Simulation summary

At the HSE06 level, Al₅InSb₂As₄ (P3m1, #156) (remark: doubtful: it includes the strain energy of another functional's geometry) shows a formation energy of -0.4 eV/atom. According to LDA, CdS (R3m, #160) (-3% uniaxial strain along [1-100]) has a hole mass (harmonic mean over directions) of 0.326 m_e, an energy relative to the unstrained cell of 3.216 meV/atom and a uniaxial stress, positive in tension of -1.396 GPa. Measurements on unstrained CdS (P63mc) find a hole mass of 0.8 m_e (density-of-states). According to rev-vdW-DF2, rock-salt GeTe (at 2 GPa) has a bulk modulus of 59 GPa. As measured, GeTe (R3m) at ambient pressure has a bulk modulus of 49.9 GPa. According to MACE-MPA-0 (machine-learned potential), Au₄MnTe₄ (I4̄2m, #121) has a volume of 29 Å³/atom.